First-principles data

Compound	Symmetry	Case	Method	Remark	Result	experiment
hcp Tl	-	-	DFT (PBEsol)	-	density of states within about 0.2 eV of the Fermi level 0.410 states/eV per atom; mean Fermi velocity 11.62 10⁵ m/s; shear modulus (Hill average) 5.88 GPa; Young's modulus (Hill average) 16.71 GPa; elastic constant C11 38.86 GPa; elastic constant C12 34.07 GPa	shear modulus = 2.71 GPa, Young's modulus = 7.89 GPa, C11 = 40.8 GPa (hexagonal, single crystal, 298 K, adiabatic), C12 = 35.4 GPa (hexagonal, single crystal, 298 K, adiabatic)
Ti2RuCu	P4mm, no. 99	-	DFT (PBEsol)	doubtful: the average over energy may be far from the value at the Fermi level itself, and can even change the other way	density of states within about 0.2 eV of the Fermi level 0.922 states/eV per atom	-
B2 YAg	-	-	DFT-LDA	-	density of states within about 0.2 eV of the Fermi level 0.661 states/eV per atom; mean Fermi velocity 5.448 10⁵ m/s	-
Sc2PC2	I4/mmm, no. 139	-	AM05	-	density of states within about 0.2 eV of the Fermi level 0.289 states/eV per atom	-
TaCoNiAl	P4mm, no. 99	-	DFT (PBE)	-	density of states within about 0.2 eV of the Fermi level 0.643 states/eV per atom; mean Fermi velocity 3.669 10⁵ m/s	-
B2 AgCd	-	-	DFT (PBEsol)	-	density of states within about 0.2 eV of the Fermi level 0.250 states/eV per atom; mean Fermi velocity 14.61 10⁵ m/s; shear modulus (Hill average) 21.25 GPa; Young's modulus (Hill average) 59.46 GPa; elastic constant C11 101.8 GPa; elastic constant C12 96.44 GPa	-
C54 TiSi2	-	biaxial ε∥ = +2%, (001) plane	r2SCAN meta-GGA	-	density of states within about 0.2 eV of the Fermi level 0.342 states/eV per atom; Drude plasma energy (mean over directions) 5.156 eV; resistivity times mean free path, ρλ (mean over directions) 12.92 10⁻¹⁶ Ω m²; energy relative to the unstrained cell 11.28 meV/atom; mean in-plane stress, positive in tension 6.173 GPa	unstrained TiSi2 (Fddd): plasma energy = 4.2 eV (optical)
PdMg	Pm-3m	on the lattice of PdIn	DFT (PBEsol)	-	density of states within about 0.2 eV of the Fermi level 0.432 states/eV per atom; mean Fermi velocity 6.300 10⁵ m/s; Drude plasma energy (mean over directions) 7.480 eV; resistivity times mean free path, ρλ (mean over directions) 8.268 10⁻¹⁶ Ω m²	-
face-centered cubic Au	-	biaxial ε∥ = -1%, (001) plane	DFT-LDA	-	density of states within about 0.2 eV of the Fermi level 0.285 states/eV per atom; mean Fermi velocity 13.34 10⁵ m/s; Drude plasma energy (mean over directions) 8.916 eV; Drude plasma energy (in the basal plane) 8.904 eV; Drude plasma energy (along c) 8.941 eV; resistivity times mean free path, ρλ (mean over directions) 8.361 10⁻¹⁶ Ω m²	unstrained Au (Fm-3m): plasma energy = 9.06 eV (Drude fit to measured dielectric function), plasma energy = 8.6 eV (Drude fit to optical data), plasma energy = 8.7 eV
D022 VAl3	-	+4.5% strain applied along the [110] axis	DFT (PBEsol)	doubtful	density of states within about 0.2 eV of the Fermi level 0.219 states/eV per atom	-
TaRuGe	P4/nmm	-	DFT (PBE)	-	density of states within about 0.2 eV of the Fermi level 0.635 states/eV per atom	-
Cu2Ge	P4/nmm	-	DFT (PBE)	-	density of states within about 0.2 eV of the Fermi level 0.370 states/eV per atom	-
CsCl-type ZrRu	-	biaxial ε∥ = +3%, (001) plane	r2SCAN meta-GGA	-	density of states within about 0.2 eV of the Fermi level 0.278 states/eV per atom; Drude plasma energy (mean over directions) 4.439 eV; Drude plasma energy (in the basal plane) 4.352 eV; Drude plasma energy (along c) 4.607 eV; resistivity times mean free path, ρλ (mean over directions) 19.25 10⁻¹⁶ Ω m²; resistivity times mean free path, ρλ (in the basal plane) 19.85 10⁻¹⁶ Ω m²	-
InAl2N2Sb	I-4m2, no. 119	-	DFT (PBE)	-	density of states within about 0.2 eV of the Fermi level 0.381 states/eV per atom	-
ScP2	P6/mmm	-	r2SCAN meta-GGA	-	density of states within about 0.2 eV of the Fermi level 0.428 states/eV per atom; mean Fermi velocity 8.807 10⁵ m/s	-
ZrHfCN	P4/mmm, no. 123	in the TiHfCN lattice	AM05	-	density of states within about 0.2 eV of the Fermi level 0.216 states/eV per atom; mean Fermi velocity 8.918 10⁵ m/s	-